First-principles data

- Hf5Si3 (P63/mcm): HSE06 mean density of states in a window of roughly ±0.4 eV centred on EF 0.363 states/eV per atom
- Sc2Pd2Ag (P4/mbm), neutral interstitial boron atom (B_i), 30 atoms per supercell: r2SCAN+SOC mean density of states in a window of roughly ±0.4 eV centred on EF 0.576 states/eV per atom
- TaNb6MoC4 (P3m1), neutral Mo vacancy, 48-atom cell: HSE06 mean density of states in a window of roughly ±0.4 eV centred on EF 0.297 states/eV per atom
- TiTa2W5 (I4/mmm), neutral tungsten-on-titanium antisite defect (W_Ti), 32 atoms per supercell: PBEsol mean density of states in a window of roughly ±0.4 eV centred on EF 0.706 states/eV per atom
- Sc4Ti2Zn7 (R3m): r2SCAN mean density of states in a window of roughly ±0.4 eV centred on EF 0.818 states/eV per atom, spin polarization near the Fermi level -7.64 %, largest local spin magnetic moment μ_spin 1.593 Bohr magnetons
- Hf2Te3 (R-3), neutral hafnium-site vacancy (V_Hf) (7-fold site), 30 atoms per supercell: r2SCAN+D3(BJ) mean density of states in a window of roughly ±0.4 eV centred on EF 0.381 states/eV per atom
- VIrCoAl (F-43m), neutral aluminum-site vacancy (v_Al), 32 atoms per supercell: PBEsol mean density of states in a window of roughly ±0.4 eV centred on EF 0.680 states/eV per atom, spin polarization near the Fermi level 59.47 %, total magnetization of the cell 12.77 Bohr magnetons, largest local spin magnetic moment μ_spin 1.181 Bohr magnetons
- In4SnSe8 (R3m), Br substituting for Se (next to 3 In), 1 in 16: PBEsol mean density of states in a window of roughly ±0.4 eV centred on EF 0.131 states/eV per atom
- Ti3Pd5 (P4/mmm): r2SCAN+rVV10+SOC mean density of states in a window of roughly ±0.4 eV centred on EF 0.696 states/eV per atom
- Nb7Au (P4/mmm), Sc substituting for Nb (site 3 of 3), 1 in 28: HSE06 mean density of states in a window of roughly ±0.4 eV centred on EF 0.679 states/eV per atom
- Ba2SrCa (F-43m): HSE06 mean density of states in a window of roughly ±0.4 eV centred on EF 1.215 states/eV per atom
- Pd5HgP (P4/mmm), neutral mercury-site vacancy (V_Hg), 28 atoms per supercell: optB88-vdW mean density of states in a window of roughly ±0.4 eV centred on EF 0.537 states/eV per atom